| Compound | Case | Method | Remark | Result |
|---|---|---|---|---|
| otherwise hydrogen-covered silicon (110) face | band of the Si-C stretch of CH3 bonded to Si (mixed with the wag of SiH2 bonded to C and Si; one mode per cell) at the reacting site after the step SiH3CH3(g) → SiH2CH3* + H* (at two bonded surface atoms (bare Si and bare Si)), cell covering 1.3 square nanometres | rev-vdW-DF2 | not checked against measurements; the product may have lower forms | per-cell infrared absorption intensity for light polarized normal to the surface 24 km/mol |
| hydroxylated α-cristobalite SiO2(101) (single silanols, 4.9 OH/nm²) | band of the O-H stretch of OH bonded to Si (one mode per cell) at the reacting site after the step O-SiH2I* + H2O → O-SiH2(OH)* + HI (earlier: SiH2I2 binds at O-H and loses I as HI), cell covering 1.6 square nanometres | PBEsol | not checked against measurements; the product may have lower forms; rough, from few k-points | sum of the two in-plane components of the infrared intensity per cell 270 km/mol |